Computed values

Crystal  Case  Theory  Remark  Initial-state contribution to the O 1s binding energy shift from the average over O atoms in the defect-free film [eV]  O 1s binding energy shift in the initial-state approximation, relative to the same atom without the defect [eV]
amorphous In-Ga-Zn oxide (In:Ga:Zn = 1:3:2)  O atom (bonded to 2 Ga and 2 Zn; 3.84 Å from the defect) at an O vacancy holding one H (charge +1; as H on metal; the missing O was bonded to 2 In, 1 Ga and 1 Zn; nearest metals In at 2.1 Å, In at 2.2 Å, Ga at 2.2 Å, Zn at 2.6 Å and Zn at 3.6 Å)  r2SCAN  not checked against measurements; a learned potential made the glass; without the cell's charged background, about 0.2 eV higher per unit of positive charge; with the core hole its sign may differ  0.54  0.26
non-crystalline In-Zn oxide of metal composition In:Zn = 1:1  O atom (bonded to 3 In and 1 Zn; to 2 In and 2 Zn without the defect; 2.73 Å from the defect) at an O vacancy holding two H (charge 0; as two H on metals; the missing O was bonded to 2 In and 1 Zn; nearest metals Zn at 1.9 Å, In at 2.0 Å, In at 2.1 Å, In at 3.1 Å and In at 3.4 Å)  r2SCAN  not checked against measurements; a learned potential made the glass; includes a lasting rearrangement of the glass; with the core hole its sign may differ  0.17  0.02